Calculated properties

Crystal & Symmetry & Case & Functional & Formation energy [eV/atom] \\
\hline
AlMoO₃(PO₄) & P2₁, no. 4 & - & r2SCAN+rVV10 & -2.5 \\
ScHfNSe₂ & R3̄m, no. 166 & no spin & r2SCAN+rVV10 & -1.9 \\